With optB88-vdW//rev-vdW-DF2, we obtain for the reaction (CH<sub>3</sub>)<sub>3</sub>CNH<sub>2</sub>* → CH<sub>3</sub>C(CH<sub>2</sub>)(CH<sub>3</sub>)NH<sub>2</sub>* + H* on Rh(111) precovered with 1.3 hfac per nm² (1.57 nm² cell, hfac: hexafluoroacetylacetonate) (remark: the same calculation in rev-vdW-DF2 missed its lab check on clean surfaces' barriers; any barrier to entering the layer is left out) an energy of the transition state relative to the gas-phase reactant of -1.24 eV.
With r²SCAN+rVV10, we obtain for the ligand transfer O* + COCl2 → O-COCl* + Cl*, which hands Cl to a top Al atom (originally bonded to 3 O) on a-Al<sub>2</sub>O<sub>3</sub> surface, no adsorbates (1.11 nm² surface cell) (remark: one patch of a glass that a learned potential made; the saddle covers only a later part of the step) a zero-point correction to the activation barrier (from the adsorbed state) of -0.01 eV and a zero-point correction to the transition-state energy (relative to the separated reactants) of 0.05 eV.